Simulation summary

Task: estimate the PBEsol result for La substituting for Y (site 2 of 3) in Y3Sc2InN6 (Cm) (1 in 6).
Answer: substitution energy E_sub 1.63 eV

Task: estimate the PBEsol result for Mg substituting for Bi (11-fold site) in Au4AgIn3Bi2 (P3m1) (1 in 6).
Answer: substitution energy E_sub -0.79 eV

Q: What does r2SCAN give for a Ga_Cu center in Pt2CuAl (#123) (1 in 8)?
A: The substitution energy E_sub is -0.49 eV.

Task: estimate the r2SCAN result for a Mo_Ti center in HfZrTi2N4 (#123) (1 in 8) (remark: doubtful).
Answer: substitution energy E_sub 3.08 eV

Task: estimate the r2SCAN-L result for a vanadium atom occupying a Nb lattice site (site 2 of 2) in Nb2TiSiC4 (#156) (1 in 8) (remark: doubtful: it includes the strain energy of another functional's geometry).
Answer: substitution energy E_sub -0.03 eV

Q: What does MACE-MPA-0 (machine-learned potential) give for an In_Si center in PtNiSi (#129) (1 in 8)?
A: The substitution energy E_sub is 1.74 eV.

Task: estimate the BEEF-vdW result for a Mg_Ni center in PdNiGe (#129) (1 in 8) (remark: doubtful: it includes the strain energy of another functional's geometry).
Answer: substitution energy E_sub 1.30 eV

Q: What does r2SCAN+D3(BJ)-ATM give for a Sb_Sn center (4-fold site) in Ru3Sn7 (#229) (1 in 28)?
A: The substitution energy E_sub is -0.22 eV.

Q: What does r2SCAN give for a Ge_B center in GaBNP (#26) (1 in 8)?
A: The substitution energy E_sub is 2.08 eV.

Task: estimate the HSE06 result for an Ag_Au center in CaLaAuZn (#216) (1 in 8).
Answer: substitution energy E_sub 0.96 eV

Q: What does SevenNet-0 (machine-learned potential) give for an O_C center in niobium gallium carbide MAX phase (1 in 8)?
A: The substitution energy E_sub is -1.07 eV.

Q: What does PBEsol give for a Cd_Mg center (site 1 of 2) in Mg3HfAu4 (#123) (1 in 12)?
A: The substitution energy E_sub is 0.75 eV.

Q: What does SevenNet-0 (machine-learned potential) give for a Ti_Al center in D03 triiron aluminide (1 in 8)?
A: The substitution energy E_sub is 0.36 eV.

Task: estimate the HSE06 result for In substituting for Sn (site 2 of 3) in Sn3GeS3Se5 (P3m1) (1 in 12) (remark: doubtful: it includes the strain energy of another functional's geometry).
Answer: substitution energy E_sub 0.55 eV

Q: What does optB88-vdW give for Hg substituting for Ga (next to 3 N and 1 P) in Ga3Al5N4P4 (Pm) (1 in 6)?
A: The substitution energy E_sub is 1.91 eV.

Q: What does LDA give for a Sn_In center in InGa4AlP6 (#5) (1 in 4) (remark: doubtful: it includes the strain energy of another functional's geometry)?
A: The substitution energy E_sub is 1.14 eV.

Task: estimate the HSE06 result for a Mn_Ir center in La2IrPd (#225) (1 in 8).
Answer: substitution energy E_sub 1.64 eV

Q: What does PBEsol give for Sc substituting for Nb in Li3NbO4 (I-43m) (1 in 4)?
A: The substitution energy E_sub is 3.97 eV.

Q: What does HSE06 give for a P_S center (site 3 of 3) in Pb4S3Se (#65) (1 in 12)?
A: The substitution energy E_sub is 2.07 eV.

Q: What does r2SCAN give for a Cr_Ti center in L12 TiPt3 (1 in 8) (remark: doubtful)?
A: The substitution energy E_sub is 1.85 eV.

Q: What does r2SCAN+rVV10 give for a Cr_Mo center in W2MoTe6 (#187) (1 in 4)?
A: The substitution energy E_sub is 1.06 eV.

Task: estimate the PBEsol result for a Ga_Sn center (next to 1 Ge and 3 Sn) in Sn5Ge2Si5 (#6) (1 in 10).
Answer: substitution energy E_sub -0.29 eV

Q: What does PBEsol give for Ba substituting for Rb (7-fold site) in Rb2LiAsO4 (P21) (1 in 8) (remark: doubtful: it relaxed to a cell whose proportions differ from the given one's by over 8%)?
A: The substitution energy E_sub is -0.32 eV.

Task: estimate the HSE06 result for Zr substituting for Ta in TaCrGaC (P-6m2) (1 in 8).
Answer: substitution energy E_sub -0.35 eV

Q: What does rev-vdW-DF2 give for a Mg_Al center in CdAl2Te4 (#111) (1 in 8) (remark: doubtful: it includes the strain energy of another functional's geometry)?
A: The substitution energy E_sub is -0.03 eV.

Q: What does r2SCAN+rVV10 give for a Cd_Mg center in MgYAu2 (#194) (1 in 8)?
A: The substitution energy E_sub is 0.34 eV.

Task: estimate the PET-OMAD-S (machine-learned potential) result for a Ge_Si center in La5Si2Sb (#69) (1 in 8).
Answer: substitution energy E_sub -0.25 eV

Task: estimate the r2SCAN result for Bi substituting for Te in Cu3NiTe4 (P-43m) (1 in 16).
Answer: substitution energy E_sub 0.79 eV

Task: estimate the r2SCAN result for Sb substituting for Bi (site 2 of 2) in Ba8Bi5Te (I-4) (1 in 10).
Answer: substitution energy E_sub -0.29 eV